Computed values

When stannous sulfate (No. 5) is calculated with the Bethe-Salpeter equation (on r2SCAN's bands), the S1 exciton binding energy (BSE) is 0.425 eV, the splitting between the lowest singlet and the lowest bright exciton is 0.000 meV, the energy of the first non-dark singlet exciton relative to the lowest singlet is 0.000 meV, the first bright exciton's total oscillator strength is 1.57 per nm³, the polarization-maximized oscillator strength of the lowest bright excitonic transition is 4.7 per nm³ and the exciton singlet–triplet splitting is 1014.3 meV.
When sodium orthotantalate (No. 15) (gap: G0W0) is calculated with the Bethe-Salpeter equation (on r2SCAN's bands), the S1 exciton binding energy (BSE) is 1.945 eV, the splitting between the lowest singlet and the lowest bright exciton is 209 meV, the energy of the first non-dark singlet exciton relative to the lowest singlet is 3 meV, the first bright exciton's total oscillator strength is 0.12 per nm³, the polarization-maximized oscillator strength of the lowest bright excitonic transition is 0.4 per nm³ and the exciton singlet–triplet splitting is 448.4 meV.
We ran the Bethe-Salpeter equation (on r2SCAN's bands) on CsLi₂TlI₄ (No. 115) and found that its S1 exciton binding energy (BSE) is 0.502 eV and its exciton singlet–triplet splitting is 75.6 meV.
We ran the Bethe-Salpeter equation (on r2SCAN's bands) on antimony trioxide (No. 40) and found that its S1 exciton binding energy (BSE) is 0.473 eV, its splitting between the lowest singlet and the lowest bright exciton is 0.000 meV and its exciton singlet–triplet splitting is 532.3 meV.
We ran the Bethe-Salpeter equation (on r2SCAN's bands) on SbO(OH) (No. 4) and found that its S1 exciton binding energy (BSE) is 0.486 eV, its energy of the first non-dark singlet exciton relative to the lowest singlet is 0.000 meV and its exciton singlet–triplet splitting is 612.6 meV.
When Na₂HfSe₃ (No. 12) (gap: G0W0) is calculated with the Bethe-Salpeter equation (on r2SCAN's bands), the S1 exciton binding energy (BSE) is 0.183 eV, the splitting between the lowest singlet exciton and the first bright exciton is 135 meV and the energy of the first non-dark singlet exciton relative to the lowest singlet is 135 meV.
We ran the Bethe-Salpeter equation (on r2SCAN's bands) on RbC2H (P4/nmm) and found that its S1 exciton binding energy (BSE) is 3.173 eV, its splitting between the lowest singlet and the lowest bright exciton is 908 meV, its first bright exciton's total oscillator strength is 2.36 per nm³, its polarization-maximized oscillator strength of the lowest bright excitonic transition is 3.5 per nm³ and its singlet-triplet splitting of the lowest excitons is 1099.8 meV.
When GaHf₂NbO₈ (No. 82) (gap: G0W0) is calculated with the Bethe-Salpeter equation (on r2SCAN's bands), the S1 exciton binding energy (BSE) is 0.715 eV, the splitting between the lowest singlet and the lowest bright exciton is 0.000 meV, the energy of the first non-dark singlet exciton relative to the lowest singlet is 0.000 meV, the first bright exciton's total oscillator strength is 0.48 per nm³, the polarization-maximized oscillator strength of the lowest bright excitonic transition is 0.7 per nm³ and the exciton singlet–triplet splitting is 222.5 meV.